Calculated properties

r2SCAN+rVV10 run on NbH10C4OS2Cl3 (space group P1) finished: electron effective mass for density of states calculations = 14 m_e, CB effective density of states at 300 K = 1.3e+21 per cm³, splitting between the lowest and second-lowest conduction bands = 1.32 eV, effective mass of holes = 8.6 m_e, hole DOS mass mdh = 8.8 m_e, NV (300 K) = 6.5e+20 per cm³
r²SCAN run on BaMg3Ga2 (space group C2/m) finished: NN Ga–Ga separation = 2.50 Å, dNN(Mg–Ga) = 2.78 Å, dNN(Ba–Ga) = 3.51 Å
r²SCAN run on Sr2MgZn3Al4 (space group P-4m2) finished: modulus of rigidity = 34.0 GPa, Young's modulus of elasticity = 84.3 GPa, Poisson's ratio = 0.24, theoretical density = 3.87 g cm⁻³, hydrostatic bulk modulus = 54.0 GPa, universal anisotropy factor AU = 0.61
r²SCAN run on Cr3Al4 (space group I4/mmm) finished: bulk modulus B0 = 112 GPa
r2SCAN+rVV10 run on C6H9ClCuN2O4 (space group P-1) finished: formation energy per atom = -0.51 eV/atom
r2SCAN+rVV10 run on Hf3TiS8 (space group R-3m) finished: dNN(Ti–S) = 2.46 Å, dNN(Hf–S) = 2.53 Å
r2SCAN+rVV10 run on MnTeSe4 (space group C2/m) finished: Mn 3d electron count per atom (filled states) = 5.3, occupied Mn 3d band centre relative to EF = -3.53 eV, Te 5s electron count per atom (filled states) = 1.9, occupied Te 5s band centre relative to EF = -11.84 eV, Te 5p electron count per atom (filled states) = 3.2, Se 4p electron count per atom (filled states) = 4.5
r²SCAN run on BaAu2Zn2In (space group P-3m1) finished: DOS at EF with SOC = 0.42 per eV per atom